DFT results

Ba2U3S8 in C2/m | r²SCAN+rVV10 | electrons per atom (filled shells, Ba 5p): 6.0 | band centre from the Fermi level (filled shells, Ba 5p): -13.36 eV | electrons per atom (filled shells, U 6d): 2.3 | electrons per atom (filled shells, U 5f): 2.9 | band centre from the Fermi level (filled shells, U 5f): -1.07 eV | electrons per atom (filled shells, S 3p): 4.7
zircon-type terbium(III) arsenate | r2SCAN meta-GGA | electrons per atom (filled shells, Tb 5d): 1.1 | band centre from the valence band top (filled shells, Tb 5d): -2.70 eV | electrons per atom (filled shells, As 4s): 0.5 | band centre from the valence band top (filled shells, As 4s): -7.83 eV | electrons per atom (filled shells, As 4p): 1.2 | band centre from the valence band top (filled shells, As 4p): -4.34 eV
Pu2TeF4 in R-3m | r²SCAN+U | electrons per atom (filled shells, Te 5p): 4.5 | band centre from the valence band top (filled shells, Te 5p): -1.90 eV | electrons per atom (filled shells, F 2p): 5.5 | band centre from the valence band top (filled shells, F 2p): -6.39 eV
Ru2ZrIn in P4/mmm | r2SCAN meta-GGA | electrons per atom (filled shells, In 5p): 2.2 | band centre from the Fermi level (filled shells, In 5p): -3.02 eV
FrOsF6 in R-3 | r2SCAN meta-GGA | electrons per atom (filled shells, Os 5d): 5.0 | band centre from the valence band top (filled shells, Os 5d): -4.26 eV | electrons per atom (filled shells, F 2p): 5.5 | band centre from the valence band top (filled shells, F 2p): -3.85 eV
CaHo$_2$S$_4$ in No. 62 | r2SCAN meta-GGA | electrons per atom (filled shells, Ho 5d): 1.8 | electrons per atom (filled shells, S 3p): 4.9 | band centre from the valence band top (filled shells, S 3p): -1.93 eV
ZrCuAgAl in No. 216 | r2SCAN meta-GGA | electrons per atom (filled shells, Zr 4d): 3.3 | band centre from the Fermi level (filled shells, Zr 4d): -2.76 eV | electrons per atom (filled shells, Cu 3d): 9.7 | band centre from the Fermi level (filled shells, Cu 3d): -3.65 eV | electrons per atom (filled shells, Ag 4d): 9.7 | band centre from the Fermi level (filled shells, Ag 4d): -6.23 eV
Rb$_2$NiVS$_4$ in No. 70 | r²SCAN+rVV10 | electrons per atom (filled shells, S 3p): 4.8 | band centre from the valence band top (filled shells, S 3p): -3.21 eV
Ca$_4$CdTe$_5$ in No. 166 | r²SCAN+rVV10 | electrons per atom (filled shells, Cd 4d): 10 | band centre from the valence band top (filled shells, Cd 4d): -8.31 eV | electrons per atom (filled shells, Te 5s): 1.9 | band centre from the valence band top (filled shells, Te 5s): -10.25 eV | electrons per atom (filled shells, Te 5p): 5.3 | band centre from the valence band top (filled shells, Te 5p): -1.71 eV
La$_4$Ni$_2$Pd$_5$ in No. 10 | r2SCAN meta-GGA | electrons per atom (filled shells, Pd 4d): 9.3 | band centre from the Fermi level (filled shells, Pd 4d): -3.13 eV
MnGa$_2$S$_4$ (manganese gallium sulfide) in No. 111 | r2SCAN meta-GGA | electrons per atom (filled shells, Mn 3d): 5.3 | band centre from the valence band top (filled shells, Mn 3d): -2.58 eV | electrons per atom (filled shells, Ga 4s): 1.0 | band centre from the valence band top (filled shells, Ga 4s): -7.95 eV | electrons per atom (filled shells, Ga 4p): 1.7 | electrons per atom (filled shells, S 3p): 4.7
LaMg$_2$Zn$_2$In$_2$ in No. 166 | r2SCAN meta-GGA | electrons per atom (filled shells, In 5s): 1.4 | band centre from the Fermi level (filled shells, In 5s): -6.07 eV | electrons per atom (filled shells, In 5p): 3.4 | band centre from the Fermi level (filled shells, In 5p): -2.23 eV
Rb$_3$CeSc$_2$Se$_6$ in No. 12 | r²SCAN+rVV10 | electrons per atom (filled shells, Se 4p): 4.9 | band centre from the valence band top (filled shells, Se 4p): -2.97 eV
Rb2ReI2Cl4 in C2/m | r²SCAN+rVV10 | electrons per atom (filled shells, Cl 3p): 5.5 | band centre from the valence band top (filled shells, Cl 3p): -2.82 eV
FeIrAl$_2$ in No. 123 | r2SCAN meta-GGA | electrons per atom (filled shells, Fe 3d): 6.9 | band centre from the Fermi level (filled shells, Fe 3d): -2.18 eV | electrons per atom (filled shells, Ir 5d): 8.2 | band centre from the Fermi level (filled shells, Ir 5d): -3.53 eV | electrons per atom (filled shells, Al 3p): 2.3 | band centre from the Fermi level (filled shells, Al 3p): -4.54 eV
Zr$_3$CBi in No. 65 | r2SCAN meta-GGA | electrons per atom (filled shells, Bi 6p): 3.7 | band centre from the Fermi level (filled shells, Bi 6p): -3.42 eV
Y$_2$Ni$_4$CuGe$_3$ in No. 115 | r2SCAN meta-GGA | electrons per atom (filled shells, Ge 4s): 1.4 | band centre from the Fermi level (filled shells, Ge 4s): -9.26 eV | electrons per atom (filled shells, Ge 4p): 3.2 | band centre from the Fermi level (filled shells, Ge 4p): -3.43 eV
monoclinic CsScH₂As₂O₈ in P2₁/c, #14 | r2SCAN meta-GGA | electrons per atom (filled shells, As 4s): 0.5 | band centre from the valence band top (filled shells, As 4s): -8.38 eV | electrons per atom (filled shells, As 4p): 1.2 | band centre from the valence band top (filled shells, As 4p): -4.49 eV | electrons per atom (filled shells, O 2p): 5.0 | band centre from the valence band top (filled shells, O 2p): -2.21 eV
Ba$_4$EuPt$_3$O$_{12}$ in No. 12 | r2SCAN meta-GGA | electrons per atom (filled shells, Ba 5p): 5.9 | band centre from the Fermi level (filled shells, Ba 5p): -11.68 eV | electrons per atom (filled shells, Eu 5d): 1.4 | band centre from the Fermi level (filled shells, Eu 5d): -3.35 eV | electrons per atom (filled shells, Eu 4f): 6.2 | band centre from the Fermi level (filled shells, Eu 4f): -1.18 eV
Pr$_3$Ru$_2$Ge$_2$ in No. 57 | r2SCAN meta-GGA | electrons per atom (filled shells, Pr 5d): 2.1 | band centre from the Fermi level (filled shells, Pr 5d): -2.09 eV | electrons per atom (filled shells, Ru 4d): 7.5 | band centre from the Fermi level (filled shells, Ru 4d): -1.88 eV | electrons per atom (filled shells, Ge 4s): 1.3 | band centre from the Fermi level (filled shells, Ge 4s): -8.63 eV
Pd$_2$Ag$_9$Au in No. 2 | r2SCAN meta-GGA | electrons per atom (filled shells, Pd 4d): 9.5 | band centre from the Fermi level (filled shells, Pd 4d): -2.15 eV | electrons per atom (filled shells, Ag 4d): 9.9 | band centre from the Fermi level (filled shells, Ag 4d): -4.68 eV | electrons per atom (filled shells, Au 5d): 9.8 | band centre from the Fermi level (filled shells, Au 5d): -4.34 eV
B$_2$TeO$_5$ in No. 15 | r²SCAN+rVV10 | electrons per atom (filled shells, O 2p): 4.9 | band centre from the valence band top (filled shells, O 2p): -3.10 eV
Y$_3$Rh$_2$AuZn$_3$ in No. 189 | r2SCAN meta-GGA | electrons per atom (filled shells, Zn 3d): 10 | band centre from the Fermi level (filled shells, Zn 3d): -7.34 eV
In$_3$V$_2$F$_9$ in No. 167 | r²SCAN+U | electrons per atom (filled shells, In 5s): 1.8 | band centre from the valence band top (filled shells, In 5s): -1.62 eV | electrons per atom (filled shells, In 5p): 0.4 | band centre from the valence band top (filled shells, In 5p): -4.13 eV | electrons per atom (filled shells, V 3d): 3.0 | band centre from the valence band top (filled shells, V 3d): -2.39 eV
LiThAlSi$_2$ in No. 119 | r2SCAN meta-GGA | electrons per atom (filled shells, Si 3p): 3.0 | band centre from the Fermi level (filled shells, Si 3p): -3.32 eV
PtBi$_2$Te in No. 62 | r²SCAN+rVV10 | electrons per atom (filled shells, Pt 5d): 9.1 | band centre from the Fermi level (filled shells, Pt 5d): -3.42 eV | electrons per atom (filled shells, Bi 6s): 1.9 | band centre from the Fermi level (filled shells, Bi 6s): -11.10 eV | electrons per atom (filled shells, Bi 6p): 2.9 | band centre from the Fermi level (filled shells, Bi 6p): -3.67 eV
Ti$_5$Si$_2$Sb in No. 140 | r2SCAN meta-GGA | electrons per atom (filled shells, Ti 3d): 3.0 | band centre from the Fermi level (filled shells, Ti 3d): -1.35 eV | electrons per atom (filled shells, Si 3p): 3.1 | band centre from the Fermi level (filled shells, Si 3p): -3.13 eV | electrons per atom (filled shells, Sb 5s): 1.5 | band centre from the Fermi level (filled shells, Sb 5s): -10.29 eV
GdCr3(BO3)4 in R32 | r²SCAN+U | electrons per atom (filled shells, Gd 5d): 1.1 | band centre from the valence band top (filled shells, Gd 5d): -4.05 eV | electrons per atom (filled shells, Gd 4f): 7.1 | band centre from the valence band top (filled shells, Gd 4f): -3.69 eV | electrons per atom (filled shells, Cr 3d): 4.0 | band centre from the valence band top (filled shells, Cr 3d): -2.25 eV
C$_6$H$_9$ClN$_2$O$_6$P$_2$ in No. 2 | r²SCAN+rVV10 | electrons per atom (filled shells, O 2p): 5.0 | band centre from the valence band top (filled shells, O 2p): -4.00 eV | electrons per atom (filled shells, N 2p): 3.4 | band centre from the valence band top (filled shells, N 2p): -6.42 eV | electrons per atom (filled shells, Cl 3p): 4.9 | band centre from the valence band top (filled shells, Cl 3p): -4.04 eV
ScAu$_8$ in No. 139 | r2SCAN meta-GGA | electrons per atom (filled shells, Sc 3d): 1.8 | band centre from the Fermi level (filled shells, Sc 3d): -3.42 eV | electrons per atom (filled shells, Au 5d): 9.7 | band centre from the Fermi level (filled shells, Au 5d): -4.58 eV
PtAuSn$_2$ in No. 59 | r2SCAN meta-GGA | electrons per atom (filled shells, Pt 5d): 9.1 | band centre from the Fermi level (filled shells, Pt 5d): -3.78 eV | electrons per atom (filled shells, Au 5d): 9.7 | band centre from the Fermi level (filled shells, Au 5d): -4.52 eV | electrons per atom (filled shells, Sn 5s): 1.6 | band centre from the Fermi level (filled shells, Sn 5s): -7.32 eV
Pt$_2$Cu$_3$Ga in No. 25 | r2SCAN meta-GGA | electrons per atom (filled shells, Pt 5d): 9.1 | band centre from the Fermi level (filled shells, Pt 5d): -3.43 eV | electrons per atom (filled shells, Cu 3d): 9.8 | band centre from the Fermi level (filled shells, Cu 3d): -2.68 eV | electrons per atom (filled shells, Ga 4s): 1.2 | band centre from the Fermi level (filled shells, Ga 4s): -7.71 eV